DFT results

| Crystal | Space group | Case | Functional | Remark | Result |
|---|---|---|---|---|---|
| Pt2CuZn | I4/mmm | - | PET-OMAD-S (machine-learned potential) | - | B0 195 GPa |
| Ga2NiFe5 | No. 139 | - | r²SCAN | - | volume per atom 12.0 Å^3/atom |
| SrAgF4 | I4/mcm | on the lattice of CaAgF4 | PET-MAD-S 1.6 (machine-learned potential) | without LO-TO splitting | maximum zone-center phonon frequency (no LO-TO splitting) 465 1/cm |
| NaCa2TaO5 | Immm | - | HSE06 | - | minimum optical phonon frequency ω_min at the Γ point (imaginary modes negative) -106.6 1/cm |